- SrGeF in R$\bar{3}$m: TASK calculated band gap 1.0 eV
- Au7Cu in I4/mmm: HSE06 hybrid DFT (remark: doubtful) density of states within about 0.2 eV of the Fermi energy 0.239 states/eV per atom
- BaSrNH in P6$_{3}$mc: r2SCAN meta-GGA threshold energy for strong absorption (10 per micrometer) 2.236 eV, reflectance R at λ = 589 nm 26.89 %, 589 nm refractive index 3.146, Im(ñ) at 589 nm 0.153, 193 nm refractive index 1.272, Im(ñ) at 193 nm 0.979
- GaAl$_{6}$BN$_{8}$ in P3m1, keeping the InAl$_{6}$BN$_{8}$ lattice: rev-vdW-DF2 electron effective mass 0.32 m_0
- Y2Ni2Al in Immm: MACE-MPA-0 (machine-learned potential) enthalpy of formation -0.5 eV/atom
- intermetallic V$_{2}$RhNi in P4/mmm: HSE06 hybrid DFT calculated band gap 0.0 eV
- CsVAs$_{2}$S$_{7}$ in C2: PBEsol+DMFT largest long-lived d-shell local moment in the paramagnetic state 1.941 Bohr magnetons, largest instantaneous d-shell magnetic moment 2.332 Bohr magnetons
- Hf$_{2}$SiGe in Pmmm: PET-OMAD-S (machine-learned potential) (remark: without LO-TO splitting) ω$_{max}$(Γ) 320 cm⁻¹
- TiO2 in I41/amd: r2SCAN meta-GGA energy per atom referenced to the P63/mmc structure 0.81 meV atom⁻¹
- bunsenite (nickelous oxide): r2SCAN meta-GGA (remark: not the ground state) lattice constant a 4.189 Å, D$_{calc}$ 6.749 g/cm3, average nearest-neighbour interatomic distance 2.095 Å, d$_{min}$(Ni–first shell) 2.095 Å, longest Ni bond length in the first coordination shell 2.095 Å [measured: a = 4.177 Å (undoped), density 6793 kg/m³, or 6.793 g/cm³ (NaCl type)]
- RbAgSiCl6 in P312: HSE06+BSE binding energy of the lowest Q = 0 exciton 1.371 eV, reflectance R at λ = 589 nm 8.169 %, 589 nm refractive index 1.800
- strontium yttrium sulfide (SrY$_{4}$S$_{5}$) in R$\bar{3}$m: DFT (PBEsol) enthalpy of formation -2.1 eV/atom